Computed values

Crystal & Space group & System & experiment & Functional & Remark & Result \\
\hline
W₃MoO₁₂ & P4mm & -1.6% equibiaxial strain in (001) & - & PET-OMat-S (machine-learned potential) & - & volume 14.1 Å³ per atom \\
MgZn₂Te₃ & P6₃mc & - & - & r2SCAN meta-GGA & without LO-TO splitting & highest zone-center phonon 295 cm⁻¹ \\
Sc₂GaN₃ & I4/mmm & constrained to the Sc₂InN₃ lattice & - & PET-OMAD-S (machine-learned potential) & - & shear modulus (Hill average) 106.5 GPa; Young's modulus (Hill average) 252.8 GPa; elastic constant C11 319.8 GPa; elastic constant C12 -1.30 GPa; elastic constant C13 98.05 GPa; elastic constant C33 187.9 GPa \\
NiPt₇Si₈ & Pm & - & - & DFT (PBE) & - & density 11.42 g/cm³; mean distance to the nearest neighbour 2.408 Å; lattice constant a 5.600 Å; lattice constant b 7.173 Å; lattice constant c 5.971 Å; β of the conventional cell 90.16 ° \\
CaPbS₂ & P4/mmm & - & - & PET-OMAD-S (machine-learned potential) & - & formation energy -1.37 eV per atom \\
PbGeO3 & Pm-3m & -1% uniaxial strain along [001] & PbGeO3 (phase not stated): optical gap = 3.94 eV (powder, nanostructure, flower-like microstructures of nanorods 100-300 nm wide, optical absorption edge) & DFT (PBEsol) & - & computed band gap 0.00 eV \\
SrAu₂Se₄ & I4₁/a & - & - & revTPSS & doubtful: it includes the strain energy of another functional's geometry & formation energy -0.59 eV per atom \\
Sn5Si3 & P1 & -2.4% biaxial strain in the (001) plane, other dimensions held & - & SevenNet-0 (machine-learned potential) & - & energy relative to the unstrained cell 10.70 meV/atom; mean in-plane stress, positive in tension -2.732 GPa \\